{"formula": "bare Ta(110) surface", "case": "ordered monolayer of the thiol C7H8S (R-SH → RS* + ½ H2, R = benzyl)", "xc": "optB88-vdW on rev-vdW-DF2 geometries", "remark": "not checked against measurements; a small difference, which magnifies errors; at one density or more, a packing with broken molecules is lower, so the layer may not last; at one density or more, a ring has leant over, and binds through its carbons", "ΔE per added molecule (3.72 → 4.35 molecules/nm², ΔE < 0 favorable) [eV]": -1.8}
{"formula": "bare Mo(110) surface", "case": "ordered monolayer of the carboxylic acid C19H38O2 (R-COOH → RCOO* + ½ H2, R = octadecyl)", "xc": "r²SCAN+rVV10 on rev-vdW-DF2 geometries", "remark": "not checked against measurements; a small difference, which magnifies errors; at one density or more, a carboxylate has bent over, and binds through its carbon too", "ΔE per added molecule (4.09 → 4.77 molecules/nm², ΔE < 0 favorable) [eV]": -3.9}
{"formula": "bare tetragonal SrTiO3(001), TiO2-ended", "case": "ordered monolayer of the alcohol C8H18O (R-OH → RO* + H*, R = octyl, H* on a surface anion)", "xc": "optB88-vdW on rev-vdW-DF2 geometries", "remark": "not checked against measurements; a small difference, which magnifies errors", "ΔE per added molecule (3.30 → 4.95 molecules/nm², ΔE < 0 favorable) [eV]": -1.9}
{"formula": "bare NiAl(110)", "case": "ordered monolayer of the carboxylic acid C7H6O2 (R-COOH → RCOO* + ½ H2, R = phenyl)", "xc": "optB88-vdW on rev-vdW-DF2 geometries", "remark": "not checked against measurements; a small difference, which magnifies errors", "ΔE per added molecule (3.46 → 4.33 molecules/nm², ΔE < 0 favorable) [eV]": -2.6}